Calculated properties

With r2SCAN+rVV10, we obtain for the reaction Si-CH3 + H2O → Si-OH + CH4 of one molecule with one Si-CH3 bond in OSG network (SiCOH) of composition Si$_{30}$C$_{10}$O$_{55}$H$_{30}$ with a third as many CH3 groups as silicon atoms (at one 1.83 Å bond picked for a low product, with the attacked Si bonded to 3 O and 1 C, and the leaving C to 3 H and 1 Si at angles of 109°, 112° and 113° to the bond, at the transition state) (remark: the glass is a bond-switching model) an imag. freq. (rest of host fixed) of 1173 cm^-1, a Si–C distance (attacked atom to leaving atom) of 2.19 Å, a distance between the attacked Si and the O of the molecule of 1.81 Å, a r(O_mol···H_transferred) of 1.24 Å and a separation between the departing carbon and the hydrogen being transferred of 1.36 Å.
Calculations on N$_{2}$ as a molecular interstitial in a low-density model of amorphous InGaZnO$_{4}$ at 5.53 g/cm³ (at a void-edge site hosting molecular N$_{2}$ at q = 0, neither N coordinated to a metal, E$_{F}$ = E$_{C}$, N$_{2}$ gas reference) with DFT (r2SCAN) (remark: a learned potential made the glass; not checked against measurements; without dispersion; one site in one model; includes a lasting rearrangement of the glass) yield a formation energy in charge state 0 of 0.30 eV.
Calculations on wurtzite AlN with 16.7% Zn and 16.7% Zr on the cation sublattice ((0001) film, -3% epitaxial strain, one Al$_{32}$Zn$_{8}$Zr$_{8}$N$_{48}$ SQS supercell, single-domain state) with DFT (r2SCAN) (remark: the same calculation in r2SCAN+rVV10 missed its lab check) yield a d$_{33}$,eff of a clamped film along the film normal of 4.00 pm/V.
With DFT (PBEsol), we obtain for randomly placed Cl atoms on N sites in HfN in Fm-3m (5.8 per 100 lattice sites, or 12% of the N sites) a typical Cl–Cl nearest-neighbor distance of 3.03 Å, a typical shortest Cl–N distance for each Cl atom of 3.11 Å, a typical shortest Cl–Hf distance for each Cl atom of 2.43 Å, a typical N–N nearest-neighbor distance of 3.14 Å, a typical shortest N–Hf distance for each N atom of 2.18 Å and a typical Hf–Hf nearest-neighbor distance of 3.03 Å.
With rev-vdW-DF2, we obtain for the surface reaction TiF$_{4}$_ads + Al_ads → TiF$_{3}$_ads + AlF_ads on Al-terminated Al$_{3}$Ti(110) (remark: this method missed its lab check; the saddle is only one stage's, and another may be higher; DFT didn't follow the whole path) a ΔE‡ from the separately adsorbed reactants of 0.89 eV.
With harmonic transition-state theory on r2SCAN+rVV10//rev-vdW-DF2, we obtain for the reaction AlF3* → AlF2* + F* on Rh(111) (remark: the same calculation in rev-vdW-DF2 missed its lab check on barriers; the slab's lower magnetic state isn't used) a log10(k$_{f}$/s⁻¹) at 200 °C of 0.6, a log10(k$_{f}$/s⁻¹) at 300 °C of 2.8, a log10(k$_{f}$/s⁻¹) at 400 °C of 4.4, a base-10 logarithm of the per-site reverse rate constant in s⁻¹ at 300 °C and unit coverages of 11.5 and a base-10 logarithm of the reactive sticking coefficient at 300 °C of 0.0.
With DFT (r2SCAN), we obtain for O at an interstitial site in AuAl in P2$_{1}$/m (angle between the a and c axes of 92°) (remark: a host atom left its site as it relaxed) a ΔV$_{rel}$, 240-site supercell of 11.1 Å3, a shortest defect–Al distance of 1.80 Å and a net atomic charge of the O defect atom from Bader analysis of -1.75 e.
Calculations on SiH3(NiPr2) adsorbed on Ru(0001), with a quarter layer of O in hcp hollows (2×2) (coverage 0.99 per nm², intact) with r2SCAN+rVV10 (remark: at best metastable, as a reacted form is lower in r2SCAN+rVV10) yield a q$_{ads}$ (Bader, net) of 0.16 e and an adsorbate-induced work function change of -1.05 eV.
Calculations on the reaction CH3(g) + H* → CH4(g) (abstraction by a radical) at a surface Si atom on 4H-SiC (11-20) surface with all dangling bonds capped by H (surface supercell of 1.07 nm²) with ωB97M-V//r2SCAN+rVV10 with a CCSD(T) cluster correction (remark: not checked against measurements) yield an adsorption energy of the reactant before it reacts (negative values mean binding) of -0.16 eV, an E$_{rxn}$ (separated products vs. separated reactants) of -0.72 eV, a product-complex energy relative to the separated reactants (products adsorbed, not yet desorbed) of -0.89 eV and an E$_{des}$ of the gaseous product of 0.17 eV.
Calculations on an O vacancy near where SiO$_{2}$ meets the (1-100) face of 4H-SiC (5.5 Å into the amorphous SiO2 from interface 2, at a site bonded to 2 Si, Fermi level at the VBM of 4H-SiC, against O2 molecules) with hybrid DFT (HSE06) (remark: one site in one model; not checked against measurements) yield a defect formation energy in charge state +2 of 4.35 eV, a defect formation energy in charge state +1 of 5.46 eV and a defect formation energy in charge state 0 of 5.40 eV.
With harmonic transition-state theory on r2SCAN+rVV10//rev-vdW-DF2, we obtain for the H-transfer step from adsorbed CH$_{3}$CHC to the Ni(111) surface, CH$_{3}$CHC* → CH$_{2}$CHC* + H* (remark: the same calculation in rev-vdW-DF2 missed its lab check on barriers) a log10(k$_{f}$/s⁻¹) at 200 °C of 5.1, a log10(k$_{f}$/s⁻¹) at 300 °C of 6.4, a log10(k$_{f}$/s⁻¹) at 400 °C of 7.4 and a base-10 logarithm of the per-site reverse rate constant in s⁻¹ at 300 °C and unit coverages of 7.9.
With r2SCAN+rVV10, we obtain for a single Cu adatom on Ta(110) under 1.5% of biaxial compression (remark: not checked against measurements) an E$_{d}$ (hopping, easiest direction) of 0.302 eV.
With r2SCAN+rVV10, we obtain for tetrakis(dimethylamido)hafnium adsorbed on methylated amorphous SiO$_{2}$ as a model for SiOCH, with 2.8 Si–CH$_{3}$ nm⁻² and 1.4 OH nm⁻² (supercell area of 1.45 nm²) (remark: one patch of a glass that a learned potential made; the slab may have a lower form) a d(Hf_ads–O_surf), shortest of 2.18 Å, a d(N_ads–Si_surf), shortest of 1.95 Å, a max. Δd/d$_{0}$ of the molecule's Hf-N bonds on adsorption of 14 % and a net charge of the adsorbed molecule by Bader charge analysis of 0.03 e.
Calculations on the gas-phase dissociation GeCl4(py) → GeCl3(py) + Cl (py: pyridine) with PBE0-D3(BJ)//ωB97X-D3(BJ) (remark: not checked against measurements) yield an energy required to break the bond at T = 0 K of 3.24 eV.
With r2SCAN+rVV10, we obtain for C$_{2}$H$_{2}$ adsorbate on a hydroxylated monoclinic HfO$_{2}$(-111) surface with terminal and bridging OH coverages of 2.3 and 2.3 per nm², respectively (molecular adsorption, coverage 0.76 nm⁻²) (remark: a bond of the surface opens; some Bader basins are ill defined) a q$_{ads}$ (Bader, net) of -0.05 e.
With rev-vdW-DF2 on r2SCAN+rVV10 geometries, we obtain for one NO molecule in a-SiCN:H (39 at.% H, Si$_{36}$N$_{22}$C$_{28}$H$_{54}$) (most favorable site in one cell, center to nearest glass atom 2.8 Å before insertion, shortest contact after insertion 2.51 Å for N–H) (remark: not checked against measurements; the glass is a bond-switching model; the search can miss sites where the gas takes an electron or reacts) an E(host + dissolved gas) − E(host) − E(free gas) of -0.34 eV.
With HSE06 ΔSCF, we obtain for an As atom (bonded to 2 Ga at 2.49 Å and 2 In at 2.62 Å; 9.6 Å into the In0.5Ga0.5As from the interface) in a stack of coherently strained In$_{0.5}$Ga$_{0.5}$As on InP(001) (remark: atoms' shifts narrowly missed their lab check; one small model of the interface; the alloy is an ordered stand-in) an As 3d BE shift (reference: mean peak position inside the In$_{0.5}$Ga$_{0.5}$As) of 0.00 eV.
Calculations on the Ruddlesden–Popper (RP) compound Sr$_{2}$TiO$_{4}$ ((001)-oriented single-domain I4/mmm film, misfit strain u$_{m}$ = -2%, parent RP axes ordered a ≤ b, 0 K, fixed-strain boundary conditions) with r2SCAN+rVV10 with PBEsol's Born charges and ε∞ (remark: this method missed its lab check) yield a directionally averaged static relative permittivity ε$_{r}$ of 35.2, an out-of-plane ε(0) of 21.9, a zero-frequency relative permittivity along a of 41.8, a static κ along the b axis of 41.8 and a zero-frequency relative permittivity for E ∥ c of 21.9.
Calculations on Tc substituting for Ga in wurtzite gallium(III) nitride (N↑ − N↓ equivalent to 1 μB at q = +1 and 0 μB at q = 0) with HISS + one-dimensional multiphonon theory with HSE06 coupling (remark: other routes probably dominate; depends on where the coupling is taken; such values missed their lab check badly, and real capture can be far faster) yield a direct MPE electron capture cross section at room temperature (initial charge +1) of 1.1e-19 cm².
Calculations on Cu migration by the interstitial mechanism in rutile GeO2 in P42/mnm (path: the lowest for long-range travel along one line, charge +2) with DFT (r2SCAN) (remark: the supercell may bias an open shell's anisotropy; not checked against measurements) yield a ΔP$_{min}$, lowest principal value of the transition-state elastic dipole tensor less the orientational average of the ground-state one (P > 0 for expansion) of -0.8 eV, an intermediate principal component of the activation elastic dipole, saddle point minus orientation-averaged ground state (positive if it expands the crystal) of 1.0 eV and a highest principal value of the activation elastic dipole tensor (saddle point minus orientation-averaged ground state, positive for expansion) of 1.0 eV.
With scalar-relativistic LDA, we obtain for a neutral Si atom interacting with a neutral Y atom in vacuum (lowest state identified, atoms colliding head-on, vs. initial relative kinetic energy) (remark: not checked against measurements) a minimum internuclear distance at a collision energy of 1000 eV of 0.515 Å and a minimum internuclear distance at a collision energy of 3000 eV of 0.3399 Å.
Calculations on aqueous [Cu(C5H5N)(H2O)2]⁺ (distorted T-shaped, singlet, ligand bound by 1 ring N; ligand, in any protonation state: pyridine) with B3LYP-D4/C-PCM with no outer waters yield a Cu–N_ring bond distance of 1.926 Å, a shortest Cu–O(water) distance of 1.986 Å and a largest Cu–O$_{w}$ bond distance of 2.280 Å.
With DFT (r2SCAN), we obtain for the 42 Zn atoms in amorphous 1:3:6 indium-gallium-zinc oxide (defect-free quenched configuration #1) (remark: not checked against measurements; a learned potential made the glass) a site-to-site standard deviation of the initial-state zinc 1s core-level shift of 0.33 eV, a most negative deviation of the initial-state zinc 1s binding energy from its mean of -0.85 eV and a max. initial-state Zn 1s BE shift (vs. the mean of these Zn atoms) of 0.75 eV.
With r2SCAN+rVV10, we obtain for the etch step (*Si)2Ge(OH)2 + H2O(g) → (*Si)Ge(OH)3 + *SiH (H2O breaking the Ge-Si back bond; once the site has reacted with 1 H2O) on (2×1) Si$_{0.5}$Ge$_{0.5}$(100) with one hydrogen atom chemisorbed on each atom of the surface dimers (Ge site with initial bond lengths Ge-O 1.79, 1.80 Å and Ge-Si 2.40, 2.41 Å, breaking the 2.41 Å bond, 1.22 nm² cell) (remark: this method missed its lab check on barriers; one random arrangement of the alloy) a barrier height ΔE‡ above the adsorbed pre-reaction complex of 1.71 eV, a saddle-point energy relative to the separated-reactant asymptote of 1.19 eV and a back-reaction barrier of 1.24 eV.
With r2SCAN-D4//ωB97X-D3(BJ), we obtain for the gas-phase dissociative electron attachment e⁻ + AsMe2 → AsMe⁻ + CH3 (remark: not checked against measurements) a thermochemical threshold at 0 K of 1.70 eV.
With DFT (r2SCAN), we obtain for Al$_{i}$ migration in zirconium diboride (ZrB$_{2}$) in P6/mmm (remark: not checked against measurements) an energy of the true interstitial relative to the lowest-energy configuration, in which it occupies a host site of 3.65 eV.
Calculations on H2O adsorbed on a full inhibitor layer of acetylacetone (enol) (bound by Hacac → C5H7O2* + ½ H2; 2.7 per nm²) on clean Cu(111) (supercell area 1.48 nm², p$_{gas}$ = 10 Pa) with transition-state theory on rev-vdW-DF2//r2SCAN+rVV10 (remark: r2SCAN+rVV10 missed its lab check on layers' densities and losses; includes a rearrangement of the surface) yield a log10 of the equilibrium fractional coverage by the intact molecule at 250 °C, ignoring reactions of -6.6.
With DFT (r2SCAN), we obtain for interstitial O in amorphous In-Ga oxide (In:Ga = 2:1) (at a site where it rests at charge 0 as a peroxide ion, with O bonded to Ga at 1.98 Å, In at 2.30 Å, In at 2.32 Å, and O bonded to Ga at 2.13 Å, In at 2.13 Å) (remark: a learned potential made the glass; not checked against measurements, and a related check on crystals missed; a single hole may be bound too weakly; one site in one model) an effective correlation energy U of -0.57 eV.
Calculations on substitutional Ti on an Hf site near the amorphous HfO$_{2}$/amorphous SiO$_{2}$ interface (within a-HfO$_{2}$, 0.4 Å beyond interface 2, first shell of 7 O) with hybrid DFT (HSE06) (remark: one site in one model) yield a total spin magnetic moment (q = -2) of 2 μ_B, a distance from the Ti atom to its nearest bonded neighbor, O, in the -2 charge state of 2.037 Å, an IAO charge on the titanium atom (q = -2) of 1.13 e and a largest atomic Hirshfeld spin population, on Ti, charge state -2 of 1.60 μ_B.
Calculations on the reaction HCOOH* → HCOO* + H* on Mo(111) with rev-vdW-DF2 (remark: this method missed its lab check) yield a barrier height from the adsorbed reactant to the transition state of 0.50 eV and an E$_{TS}$ relative to the gas-phase reactant of -1.22 eV.
Calculations on one Ca atom on a freestanding ML h-BN membrane with a single N-site vacancy (V_N) (transition state for permeation through the layer) with r2SCAN+rVV10 yield a deformation energy of the sheet of 7.23 eV.
With hybrid DFT (HSE06), we obtain for Sc at an interstitial site in diamond cubic silicon in Fd-3m (N↑ − N↓ equivalent to 0 μB at q = +3 and 1 μB at q = +2) (remark: such barriers missed their lab check, and real ones can be far lower) a classical h⁺ capture barrier (CCD curve crossing, q$_{initial}$ = +2) of 0.01 eV and a hole capture barrier from Marcus theory (initial charge state +2) of 0.01 eV.